Computed values

At the r²SCAN level, tetragonal Ti$_{2}$LaKO$_{6}$ (space group P4/mmm) shows an E$_{f}$ of -3.4 eV/atom. According to r²SCAN, tetragonal OsLi$_{2}$O$_{4}$ (space group I4$_{1}$md) has an E$_{f}$ of -1.6 eV/atom. At the r²SCAN level, PuOF (space group P4/nmm) shows an E$_{f}$ of -3.8 eV/atom. At the r²SCAN level, cubic AlBe$_{4}$Fe (space group F$\bar{4}$3m) shows an E$_{f}$ of -0.2 eV/atom.